First-principles data

## hexagonal iron(III) iodate (P63, no. 173)
r2SCAN+rVV10 results
calculated least direct gap: 2.01 eV

## monoclinic TiPO3F3 (P21/c, no. 14)
r2SCAN+rVV10 results
calculated least direct gap: 3.55 eV

## AlO(OH) (Pmn21)
HSE06 results
calculated least direct gap: 7.69 eV

## rhombohedral potassium hexafluorotantalate (R-3, no. 148)
PBE0 results
calculated least direct gap: 9.45 eV
density: 4.16 g/cm³

## triclinic Na2ZnIn2S5 (P-1, no. 2)
HSE06 results
calculated least direct gap: 2.63 eV

## rhombohedral Li5ScS4 (R-3m, no. 166), non-spin-polarized
r2SCAN results
calculated least direct gap: 2.97 eV

## hexagonal Na3Sn2NbN4 (P63/mmc, no. 194)
HSE06 results
calculated least direct gap: 1.87 eV

## orthorhombic HgCdO2 (Cmcm, no. 63)
HSE06 results
calculated least direct gap: 1.71 eV

## tetragonal Rb2LiNiO4 (I-4, no. 82)
r2SCAN results
calculated least direct gap: 0.64 eV

## tetragonal Ca2MgH4Te (P4/mmm, no. 123)
HSE06 results
calculated least direct gap: 2.24 eV

## monoclinic KAu2P3 (C2/c, no. 15)
HSE06 results
calculated least direct gap: 1.52 eV

## VTeI (F-43m)
HSE06 results
calculated least direct gap: 1.24 eV